First-principles data

Task: estimate the LDA result for ordered Sn₀.₅Ge₀.₅O₂ (Cmmm) (under biaxial strain of -1% in the (001) plane) (remark: without LO-TO splitting).
Answer: highest optical phonon frequency at Γ 813 cm⁻¹

Task: estimate the PBE result for a two-dimensional crystal of ordered ZrMoTe₁.₅Se₂.₅.
Answer: formation energy -0.66 eV/atom

Task: estimate the PBE result for ordered Na₀.₅Li₀.₅NbO₃ (R3) (under biaxial strain of +1% in the (0001) plane).
Answer: out-of-plane strain normal to (0001) -0.490 %

Task: estimate the PBEsol result for epsilon-SnCu₃ (Pmmn).
Answer: density of states N(E) averaged over approximately EF ± 0.2 eV 0.269 states/eV per atom

Task: estimate the PBE result for ReWO₆ (P4/mmm).
Answer: unit-cell parameter a 3.813 Å, c-axis lattice parameter 7.631 Å, density 6.974 g/cc, mean nearest-neighbor separation 1.899 Å, shortest W–X distance (X in the first shell) 1.907 Å and maximum distance from W to its first-shell neighbors 1.928 Å

Task: estimate the LDA result for CuNiRu₂ (R3m).
Answer: density of states N(E) averaged over approximately EF ± 0.2 eV 1.122 states/eV per atom and average Fermi velocity 3.346 10⁵ m/s

Task: estimate the PW91 result for rutile SnO₂ (under biaxial strain of -1.5% in the (001) plane).
Answer: energy relative to the unstrained structure 4.362 meV/atom and direction-averaged in-plane stress σip (positive for tension) -3.747 GPa

Q: What does PBEsol give for Zr₄CN₃ (Pm3̄m) (under biaxial strain of -4.5% in the (001) plane) (remark: doubtful)?
A: The energy relative to the unstrained structure is 115.7 meV/atom.